Simulation summary

cluster of 4 copper atoms on an octahedrally coordinated (1T) HfS2 monolayer, most stable cluster geometry obtained, surface reaction not included
functional: r2SCAN+rVV10
remark: this method missed its lab check
binding energy per atom relative to isolated adatoms (positive = bound): -0.21 eV
detachment energy of one atom to an isolated adatom: 0.12 eV
formation energy per atom with respect to bulk metal: 1.43 eV
mean adsorption energy per atom relative to free atoms (positive = exothermic): 2.71 eV
fragmentation energy into adsorbed clusters of 2 and 2 atoms: 0.49 eV

wurtzite Al0.67Sc0.33N with B on 8.33% of the cation sites, (0001) film at -3% biaxial strain, one quasi-random Al28Sc16B4N48 cell
functional: r2SCAN+rVV10
remark: not checked against measurements
open-circuit LA velocity along c, vL^D: 8.81 km/s

pristine Cu(111), Br atom (bonded to B, and to Cu of the surface; one of 3 alike) of intact adsorbed BBr3, adsorption density 1.14 nm⁻²
functional: r2SCAN+rVV10
remark: at best metastable, as a reacted form is lower
d_Br-B: 2.07 Å
Br–Cu bond length to the surface: 2.55 Å
vertical offset Δz from the highest non-H atom of the pre-adsorption surface: 2.6 Å

4H-SiC, Au_Si, 4H phase, h site of the Si sublattice, -1 charge state, spin moment 2 μB
functional: PBEsol (partly with r2SCAN force constants) + T-matrix
remark: not checked against measurements; the defect's scattering is probably a little low; a weak resonance can come from the cell's size; leaves out scattering by the defect's spin or reorientation; from a small supercell, whose images affect the defect strongly; rough, as its distortion may be an artifact of one k-point; the force constants are rough; sensitive to a small gap between the defect's levels
resonance frequency for phonon scattering: 2.3 THz

a free-standing (110) film of 8 cation layers cut from polar orthorhombic (Pca21) ZrO2, polar axis c, with 3 × (O replaced by NH) on each face per 37 Å² cell
functional: HSE06 on r2SCAN+rVV10 geometries
remark: not checked against measurements
surface energy per unit area (mean of both faces, relative to the crystal and free NH3 and H2O at 0 K): 2.83 J m-2
energy with respect to the bulk monoclinic (P21/c) phase and isolated NH3 and H2O molecules at 0 K: 883.5 meV per cation
parent bulk phase energy with the monoclinic (P21/c) bulk set to zero: 62.7 meV per cation
surface functionalization energy per O replaced by NH (from the bare film, reactant NH3, byproduct H2O, negative if downhill): 1.006 eV

gaseous SiEt2Cl2, name: dichlorodiethylsilane
functional: ωB97X-D3(BJ)
zero-point energy EZP: 3.715 eV

ordered Hf0.5Zr0.5O2 (P2_1), Ge_Hf, alloy with ordered site occupancies
functional: HSE06 hybrid DFT
remark: the carriers may be the host's own; a charge may not be stable; the host's gap may be too narrow
transition level ε(2+/0) measured from the VBM: 0.97 eV
transition level ε(2+/0) measured down from the CBM: 4.78 eV

amorphous oxide of In and Zn in the atomic ratio 2:1, hydroxyl's O at interstitial H (charge +1)
functional: LAK ΔSCF on r2SCAN geometries
remark: a learned potential made the glass; without the cell's charged background, about 0.2 eV higher per unit of positive charge; some sites include a lasting rearrangement of the glass
O 1s ⟨ΔEb⟩ over 8 sites (zero at the mean O binding energy of the film without defects): 1.67 eV
shift in O 1s core-electron binding energy (ΔCEBE) from the O average of the film without defects, minimum of 8 sites: 1.10 eV
O 1s chemical shift with respect to the average O 1s binding energy in the defect-free film, highest of 8 sites: 2.41 eV

reaction Mo(N(CH3)2)2(NH2)* → Mo(N(CH3)2)2* + NH2* on Mo/N-terminated β-Mo2N(001)
functional: rev-vdW-DF2
remark: this method puts whole depositions too far uphill
ΔEr (each adsorbed species calculated separately): -0.15 eV

CH3CHCH2* dissociation to CH3CHCH* + H* at the (111) surface of molybdenum
functional: RPBE//rev-vdW-DF2
remark: not checked against measurements
ΔEr (each adsorbed species calculated separately): -0.13 eV

gaseous MoO(OEt)⁻, triplet, anion of: ethoxooxomolybdenum
functional: ωB97X-D3(BJ)
zero-point energy EZP: 1.969 eV

polar orthorhombic ZrO2 (space group Pca2_1) with 6.25% of the cations replaced by Y and 6.25% by Nb, coherent with the (001) plane of the polar phase at 0% biaxial strain, in its own most stable orientation, one SQS supercell (Zr28Y2Nb2O64)
functional: r2SCAN+rVV10
effective coordination number (ECN) of Y: 6.8
average bond length of Y: 2.263 Å
effective coordination number (ECN) of Zr: 6.7
average bond length of Zr: 2.146 Å
effective coordination number (ECN) of Nb: 6.4
average bond length of Nb: 2.042 Å

W (Im-3m), Si_W
functional: r2SCAN meta-GGA
remark: not checked against measurements
dissolution energy of Si, referenced to bulk Si: 0.43 eV

gas-phase dissociative ionization e⁻ + GaCl2(OMe) → GaCl(OMe) + Cl⁺ + 2 e⁻
functional: CCSD(T)//ωB97X-D3(BJ)
remark: not checked against measurements
minimum energy thermochemically required for the reaction at 0 K: 17.16 eV

amorphous GeS2, reaction Ge-S + HF → Ge-F + H-S of one molecule with one Ge-S bond, at one 2.27 Å bond picked as typical, with the attacked Ge bonded to 4 S, and the leaving S to 2 Ge at an angle of 82° to the bond
functional: transition-state theory on r2SCAN+rVV10
remark: not checked against measurements; a learned potential made the glass; no tunnelling or back reaction
log10 of the pre-exponential factor in s⁻¹ at 900 °C, including the zero-point contribution: 13.1

second transition state for Al–N bond cleavage in Al(OH)2(H2O)-NHAl(OH)2(H2O) (AlN cluster model) by H2SO4 in aqueous solution, 3 further explicit waters, etchant at 1 mol/L, its parts already together, a path on which the metal first binds the new group; at this point: Al-N breaks
functional: B3LYP-D4/C-PCM
r(Al–N_leaving): 3.234 Å
magnitude of the imaginary wavenumber: 65 1/cm

H interstitial within a freestanding 2H-MoS2 monolayer
functional: r2SCAN+rVV10
remark: the same atoms are lower as another defect; not checked against measurements
formation enthalpy of the neutral defect with respect to H2(g): 1.76 eV

α-In2Se3-type In2S3 monolayer, fixed-cell homogeneous polarization reversal path at a biaxial strain of +1%
functional: RPA@PBEsol on r2SCAN+rVV10 geometries
remark: not checked against measurements; not at this method's own saddle
switching barrier: 32.94 meV per 5-atom cell

pristine Ru(0001), C atom (in C13H17HfO; bonded to 3 H and C; C-C 1.49 Å) of reacted Hf(MeCp)2Me(OMe) (split into C13H17HfO (on Ru) and CH3 (on Ru)), adsorption density 0.63 nm⁻²
functional: RPBE ΔSCF on r2SCAN+rVV10 geometries
remark: not checked against measurements; other products may be lower
core-level C 1s binding-energy shift (relative to C bonded to 3 H and C in gaseous Hf(MeCp)2Me(OMe), after adding the adsorbate-free surface's work function): -0.69 eV

the reaction COH* → CO* + H* on Al-terminated θ-CuAl2(001)
functional: r2SCAN+rVV10//rev-vdW-DF2
remark: the same calculation in rev-vdW-DF2 missed its lab check
activation energy (Ea) relative to the adsorbed reactant state: 1.05 eV

cubic Y2O3, (F_O–N_O) defect complex, ground-state configuration in each charge state
functional: HSE06 hybrid DFT
remark: the pair may not be bound; the supercell may bias an open shell's anisotropy; not checked against measurements
lower bound over defect orientations of the formation energy change per unit tensile biaxial strain in the (001) plane, charge +3, Fermi level at VBM: -129 meV/%
maximum dE_f/dε over defect orientations for biaxial tensile strain in the (001) plane, q = +3, EF at the VBM: 25 meV/%
minimum ∂E_form/∂ε over orientations, uniaxial tension along [110] with lateral relaxation, charge state +3, Fermi level at Ev: -64 meV/%
formation energy change per unit tensile strain under [110] uniaxial stress, highest value over orientations, q = +3, EF at the valence band maximum: 42 meV/%

sinoite (Si2ON2), Zn_i, using elemental reference phases for the atomic chemical potentials
functional: r2SCAN with HSE06 band edges
remark: a lower state may be missing; not checked against measurements
energy of defect formation with the Fermi level at the gap centre: 3.42 eV
favoured charge state with the Fermi energy at the middle of the band gap: 1 e

amorphous In-Ga-Zn oxide (In:Ga:Zn = 3:2:1), In atom (bonded to 6 O at 2.10 to 2.27 Å), defect-free, quenched sample 1
functional: r2SCAN meta-GGA
remark: such values missed their lab check, which had only other elements; a learned potential made the glass
indium-115 quadrupolar coupling C_Q: 141 MHz
asymmetry ηQ of the quadrupole coupling tensor: 0.84

gaseous ReO2H⁻, doublet, anion of: hydridodioxorhenium
functional: ωB97X-D3(BJ)
Hirshfeld charge q(Re): 0.06 e
Hirshfeld partial charge on each oxygen atom: -0.46 e
Hirshfeld charge q(H): -0.15 e
Hirshfeld Nα − Nβ for the Re atom: 0.92
Hirshfeld spin on each O: 0.03
Hirshfeld Nα − Nβ for the H atom: 0.03